Co2RhSe4 [Imma] by r²SCAN+rVV10 → volume 18 Å³ per atom
Ba3Te4 [Immm] by PBE → magnetization M 0.0 μ_B/atom